HSE06 ΔSCF on r2SCAN geometries run on amorphous indium gallium zinc oxide with an atomic ratio of In:Ga:Zn = 10:1:1, In atom (with a share of the trapped electrons; neighbours O at 2.07, 2.14, 2.15 and 2.15 Å; nearest metal In at 2.95 Å; 4.33 Å from the defect) at interstitial H (charge -1; as a hydroxyl; nearest metals In at 2.4 Å, In at 2.5 Å, In at 2.7 Å, In at 2.9 Å and Ga at 3.2 Å) (remark: not checked against measurements; a learned potential made the glass; it may ionize in a larger cell; metals trap two of the electrons, and in HSE06 such forms are almost never as stable as charge +1; includes a lasting rearrangement of the glass; without the cell's charged background, about 0.2 eV higher per unit of positive charge) finished: core-electron binding energy shift ΔCEBE of In 3d from the In mean in the defect-free film = -0.04 eV
harmonic transition-state theory on RPBE//rev-vdW-DF2 run on Cl loss from RuCl4* to give RuCl3* and Cl* on the Al-terminated (100) facet of RuAl already carrying 16.7 H adatoms per nm², 1.07 nm² cell (remark: the layer rearranges into a higher form than its reference, and a lower one may exist; it may split as it lands; may be too fast, as any rise to the separated fragments isn't counted) finished: log10(k1/s⁻¹), forward step, T = 200 °C = 5.8, log10(k1/s⁻¹), forward step, T = 300 °C = 7.1, log10(k1/s⁻¹), forward step, T = 400 °C = 7.9
r2SCAN on r2SCAN+rVV10 geometries run on 2H-stacked MoS2 (P63/mmc) in which chlorine substitutes for 1% of the sulfur atoms (impurity density 3.7×10²⁰ cm⁻³), bulk layered crystal, periodic array of neutral dopants, at the undoped r2SCAN+rVV10 lattice, site symmetry m, no spin-orbit coupling (remark: not checked against measurements; another form is close in energy, and other methods may prefer it) finished: Cl-projected weight of the conduction-band edge = 1.6 %, CBM spin splitting (minority − majority) = -0.005 eV
HSE06 run on Si, Se_Si–Ge_Si pair, net spin 1 μB at charge +1 and 0 μB at charge 0 (remark: such barriers missed their lab check, and real ones can be far lower) finished: Marcus electron-capture barrier, q = +1 = 0.54 eV
DD-PBE0 on HSE06 geometries run on AlN, Ir_Al center, charge 0, spin 1, about C3v symmetry, nucleus: Ir with 4 N at 2.06 to 2.07 Å, part of the defect and with the most spin (remark: transition-metal guests' couplings missed their lab check; the orbital term is left out, and may be large; the isotropic part lacks core polarization) finished: anisotropic ¹⁹³Ir hyperfine constant b (A∥ = a + 2b) = -21.2 MHz
optB86b-vdW on r2SCAN geometries run on Al2Pt in Fm-3m, vacancy-assisted iron migration, on Al's site, paired with a vacancy of Al (remark: not checked against measurements) finished: solute–vacancy binding energy (positive = attractive) = -0.02 eV
r2SCAN run on single B atom inserted into amorphous WSi2, in one cell, at the most stable site, with nearby atoms Si 1.99, Si 2.03, Si 2.04, Si 2.14, W 2.27, W 2.29 Å away (remark: a learned potential made the glass) finished: Bader atomic charge q(B) = -1.90 e, est. partial vol. of B = 6.4 Å3, greatest distance moved by a host atom (one of the silicon atoms) = 1.08 Å
PBEsol on rescaled r2SCAN geometries run on AlTi2C in P6_3/mmc, Ar bound to the C vacancy, Ar next to 6 Ti (remark: not checked against measurements) finished: binding energy of interstitial argon to the vacancy excluding ZPE (positive for attraction) = 0.65 eV, Ar–vacancy binding energy (relative to interstitial Ar, positive for attraction, with r2SCAN ZPE correction) = 0.64 eV
r2SCAN on r2SCAN+rVV10 geometries run on bare Ta(110) surface, surface Ta atom (bonded to 10 Ta, and to W and 2 Cl of the adsorbate; level with the adsorbate-free surface's top heavy atom; one of 4 alike) beside the adsorbed product of the step WCl5 → WCl4* + Cl*, coverage 0.81 per nm² (remark: the product may have lower forms) finished: Bader charge on Ta in the ground state = 0.30 e, final-state Bader charge of Ta, including the core-hole charge = -0.42 e, initial-state Ta 4f7/2 CLS range over like atoms (max − min) = 0.44 eV
r2SCAN with HSE06 band edges run on ordered In0.25Al0.75P in P-43m, Fe_In center, an ordered alloy (remark: this method missed its lab check on levels) finished: zero-phonon line for hole capture in charge state -1 = 1.40 eV, Franck-Condon shift dFC for capture of a hole by a center of charge -1 = 0.11 eV, PL FWHM (300 K, hole capture, initial charge -1) = 0.17 eV
r2SCAN+rVV10 run on Ti adatom on Ag(100) (remark: this method missed its lab check on barriers) finished: lowest hopping diffusion barrier = 0.559 eV, activation barrier for atomic exchange between the adatom and the surface layer = 0.566 eV
r2SCAN+rVV10 run on 6-layer stack of BN in Ab Ca Ab Ca Ab Bc stacking, sites lettered from the bottom, anions in capitals (remark: not checked against measurements) finished: VBM at K relative to the vacuum level above = -5.891 eV, layer 1 character of the valence-band maximum (bottom layer = 1) = 0.00 %, layer 2 character of the valence-band maximum (bottom layer = 1) = 57 %, layer 3 character of the valence-band maximum (bottom layer = 1) = 0.00 %, layer 4 character of the valence-band maximum (bottom layer = 1) = 43 %, layer 5 character of the valence-band maximum (bottom layer = 1) = 0.00 %